tetragonal HfCu₄Zn₈ [I4/mmm, No. 139] by r2SCAN meta-GGA → permittivity at 633 nm (ε1) -12, permittivity at 633 nm (ε2) 15
orthorhombic Y₄SiSe₃ [Cmmm, No. 65] by r2SCAN meta-GGA → permittivity at 633 nm (ε1) 4.1, permittivity at 633 nm (ε2) 5.7
orthorhombic Ba₂AlSb₂ [Ibam, No. 72] by r²SCAN+rVV10 → permittivity at 633 nm (ε1) 8.8, permittivity at 633 nm (ε2) 5.8
tetragonal MoAl [P4/nmm, No. 129] by r2SCAN meta-GGA → permittivity at 633 nm (ε1) 17, permittivity at 633 nm (ε2) 14
orthorhombic Sc₅MgPd₆ [Immm, No. 71] by r2SCAN meta-GGA → permittivity at 633 nm (ε1) -4.6, permittivity at 633 nm (ε2) 5.0
CaGa4 [C2/m] by r2SCAN meta-GGA → permittivity at 633 nm (ε1) 4.7, permittivity at 633 nm (ε2) 29
orthorhombic Ba₂Pd₂Sn [Fdd2, No. 43] by r2SCAN meta-GGA → permittivity at 633 nm (ε1) -5.8, permittivity at 633 nm (ε2) 16
orthorhombic Mg₆AgAu₅ [Cmmm, No. 65] by r2SCAN meta-GGA → permittivity at 633 nm (ε1) -30, permittivity at 633 nm (ε2) 15
tetragonal Mn₂Co₂NiRhAl₂ [P4̄m2, No. 115] by r2SCAN meta-GGA → permittivity at 633 nm (ε1) 11, permittivity at 633 nm (ε2) 22
orthorhombic Fe₂Co₃Al [Cmmm, No. 65] by r2SCAN meta-GGA → permittivity at 633 nm (ε1) 1.2, permittivity at 633 nm (ε2) 23
trigonal Sc₂MgAg₃ [P3̄m1, No. 164] by r2SCAN meta-GGA → permittivity at 633 nm (ε1) -4.1, permittivity at 633 nm (ε2) 8.1
rhombohedral Y₄ScIn₂ [R3̄m, No. 166] by r2SCAN meta-GGA → permittivity at 633 nm (ε1) 0.83, permittivity at 633 nm (ε2) 17
Sc4MgRu2Ga [R-3m] by r2SCAN meta-GGA → permittivity at 633 nm (ε1) 8.9, permittivity at 633 nm (ε2) 17
orthorhombic Au₅ZnIn [Cmcm, No. 63] by r2SCAN meta-GGA → permittivity at 633 nm (ε1) -18, permittivity at 633 nm (ε2) 18
orthorhombic Ca₃InBi₂N [Immm, No. 71] by r²SCAN+rVV10 → permittivity at 633 nm (ε1) 13, permittivity at 633 nm (ε2) 6.3
hexagonal ZrCuAg [P6̄m2, No. 187] by r2SCAN meta-GGA → permittivity at 633 nm (ε1) -12, permittivity at 633 nm (ε2) 32